DFT results

Formula	Space group	Theory	Result
BaAu<sub>2</sub>Sb<sub>2</sub>	I4/mmm	DFT-r2SCAN	width of the energy window where the principal components of Re ε differ in sign 0.63 eV; chroma in the L*a*b* color space 15; CIELAB lightness 74; CIE a* 11; b* value 10; minimum plasma energy over polarizations 3.76 eV
GaO(OH)	R3m	DFT-PBEsol	polar well depth 4.0 meV atom⁻¹; polarisation switching energy barrier E<sub>b</sub> 4.0 meV atom⁻¹